Simulation summary

With PBE, we obtain for a Bi-for-Ti substitution (BiTi) in ZrTi₂N₃ [C2/m] (sublattice concentration 1/10) a density of states within about 0.4 eV of the Fermi energy of 0.402 states/eV per atom.